Calculated properties

Rh on Rh(100), at 620 K and 0.1 ML/s; PBE hop and exchange barriers with kinetic Monte Carlo; fraction of atoms incorporated into the seed layer by exchange: 0.0 %
Au on Pd(100), at 300 K and 0.02 ML/s; PBE hop and exchange barriers with kinetic Monte Carlo; fraction of atoms incorporated into the seed layer by exchange: 0.0 %